Simulation summary

Calculations on ZnFe6O7 (C2) with r²SCAN+U yield a cell volume per atom of 10.2 Å³/atom.
With r²SCAN, we obtain for SrMg2Si2 (I4/mmm) a calculated E_g of 0.00 eV.
Calculations on Lu2PtSi (Fm-3m) with r²SCAN yield a cell volume per atom of 20.1 Å³/atom.
Calculations on Li2TiO3 (Cmc2_1) with r²SCAN yield a largest squared coupling factor of the longitudinal thickness mode of 10.1 %, a maximum longitudinal piezoelectric strain coefficient of 15.5 pC/N, a largest e_33 over all crystal orientations of 0.89 C m⁻², a max. clamped-film piezoelectric constant e31,f of 0.87 C m⁻², a maximum piezoelectric voltage constant g_33 of 176.1 mV m/N and a max. harvester FoM e31,f²/ε of 9.6 GPa.
With r²SCAN+rVV10, averaged at 300 K, we obtain for BiCuBr (R-3m) an average hole effective mass of 0.42 m_0.
Calculations on Na2HPO4 (Pmn2_1) with r²SCAN yield a cell volume per atom of 13.0 Å³/atom.
Calculations on NaAuSb (P63/mmc) with r²SCAN (remark: the magnetic order is undecided) yield a largest atom-resolved magnetic moment of 0.16 μB, a magnetic polarization J of 0.07 T, an absolute spin polarisation at the Fermi level of 33 % and an energy by which FM order is favored over the best competing order of 2 meV per magnetic atom.
With r²SCAN, we obtain for Li2WO4 (P-1) a decomposition energy (negative if stable) of 47 meV/atom.
Calculations on ZnAlSbSe (Pmm2) with HSE06 yield a calculated E_g of 1.23 eV.
Measurements on GeS2 (phase not stated) find a density of 2.942 g/cm³ and a cohesive energy of 3.63 eV per atom (heats of formation). Calculations on tetragonal GeS2 (I-42d) with r²SCAN+rVV10 yield a ρ_calc of 3.25 g/cc, a decomposition energy (negative if stable) of -118 meV/atom and an E_coh of 3.80 eV/atom.
Calculations on Cs2GeF6 (Fm-3m) with HSE06, of the electrons alone, at long wavelengths yield an optical birefringence of 0.000 and a refr. index of 1.390.
When LaAlO3 (R-3c) is measured, the refractive index is 2 (single crystal, at 611 nm). Calculations on rhombohedral LaAlO3 with r²SCAN with independent particles and HSE06's gap, at 589 nm yield a real refractive index (589 nm) of 2.05.
Measurements on SnWO4 (β (cubic), P213) find a band gap of 2.7 eV (direct, approximate). Calculations on SnWO4 (C2/c) with HSE06 yield a calculated E_g (direct) of 3.81 eV, a ρ_calc of 6.56 g/cc and a decomposition energy (negative if stable) of 64 meV/atom.
With Boltzmann equation in r²SCAN+rVV10, we obtain for Sn3Se2S4 (C2/m) a directionally averaged lattice thermal conductivity κ_L at room temperature from the r2SCAN phonon BTE of 7.89 W/(m K), a smallest eigenvalue of the κ_L tensor at room temperature (r2SCAN-BTE) of 1.83 W/(m K), a relative coherence contribution to the lattice thermal conductivity at room temperature (BTE, r2SCAN) of 2 %, a mode-averaged phonon linewidth normalized by frequency at room temperature in r2SCAN with van der Waals corrections of 2.0 % and a κ_lat anisotropy (most conductive over least conductive direction) at room temperature in r2SCAN with a dispersion correction of 6.1.
Calculations on LiCaSb (F-43m) with a fit to the RPA's screening (on r²SCAN's bands) yield an inverse screening length of 1.08 Å⁻¹.
With r²SCAN, we obtain for TiRh2Be (Fm-3m) a ρ_calc of 8.58 g/cc, a decomposition energy (negative if stable) of -80 meV/atom, an E_coh of 5.71 eV/atom and an electronic density of states at the Fermi level N(E_F) of 0.08 per eV per atom.
With r²SCAN, we obtain for BaNF (C2/m) (element: N) a main component V_zz of the nitrogen EFG tensor of -1.95 10²¹ V/m², a η_Q(N) of 0.11, a C_Q(¹⁴N) of 0.962 MHz and a ν_+(¹⁴N) of 0.748 MHz.
Calculations on GaGeS (R-3m) with r²SCAN yield an E_f of -0.47 eV/atom.
With r²SCAN+rVV10, we obtain for rhombohedral CsGeBr3 (gap: G0W0, wavelength: 1550, thickness: 500) a calculated Kane energy E_P of the lowest direct interband transition of 3.23 eV.
With PBEsol, we obtain for Ti7InH4 (P4/mmm) an E_f of -0.34 eV/atom.
With PBEsol, we obtain for Hf2Re (I4/mmm) (wavelength: 800, thickness: 10) a minimum plasma energy over polarizations of 4.15 eV, a R(800 nm) of 45 %, a Q_LSP (−ε′/ε″) at 800 nm of 0.00, a CIELAB L* of 76, a CIELAB red–green component of -2 and a b* of 0.00.
Calculations on Mg6SbPN2 (P4/mmm) with HSE06 yield a calculated E_g (direct) of 1.69 eV, a calculated band gap with SOC of 1.61 eV, a ρ_calc of 3.54 g/cc and a decomposition energy (negative if stable) of 21 meV/atom.
Calculations on CaZnSn2O6 (R3) with r²SCAN yield a ρ_calc of 5.90 g/cc, a decomposition energy (negative if stable) of 44 meV/atom and an E_coh of 4.77 eV/atom.
Calculations on YAgPo2 (P3m1) with HSE06 yield a calculated E_g (direct) of 1.29 eV, a ρ_calc of 7.33 g/cc and a decomposition energy (negative if stable) of 33 meV/atom.
With PBEsol, we obtain for RhTe2 (Pnnm) a constant-volume pressure rise per kelvin at room temperature from DFT-PBEsol of 2.23 MPa/K and an absolute value of the mean linear thermal expansion coefficient at room temperature (PBEsol) of 7.0 10⁻⁶/K.
Calculations on LiCaBi (Pnma) with r²SCAN+rVV10 yield a ρ_calc of 5.53 g/cc, a decomposition energy (negative if stable) of -85 meV/atom and an E_coh of 3.10 eV/atom.
With r²SCAN, we obtain for TiH3 (Fm-3m) a cell volume per atom of 5.6 Å³/atom.
Calculations on RhBe2 (Fd-3m) with r²SCAN yield a cell volume per atom of 9.6 Å³/atom.
With r²SCAN, we obtain for Rb2Al2O(BO3)2 (P312) (temperature: 300) a highest principal lattice thermal conductivity (LTC) at room temperature from an r2SCAN phonon BTE calculation of 1.12 W/(m K), a directionally averaged lattice thermal conductivity κ_l at room temperature for a monoisotopic composition (Peierls–Boltzmann equation, r2SCAN) of 0.99 W/(m K), a 4ph scattering rate Γ_4ph normalised by the total rate for heat-carrying modes at room temperature (BTE with r2SCAN force constants) of 29 % and a phonon mean free path at which the normalized cumulative κ_L reaches 0.5 (BTE with r2SCAN, T = 300 K) of 1.2 nm.
With r²SCAN, we obtain for SrI2 (Pnma) an electronic part of the relative permittivity (ε_el) of 3.59.
With r²SCAN, we obtain for Sc3Ru3GeAs2 (P-62m) a spin polarization P of the electric current (P < 0 for minority spin) of 0.0 %.
Calculations on YSn2TaO6 (Fm-3m) with r²SCAN, averaged at 300 K yield an average hole effective mass of 0.49 m_0.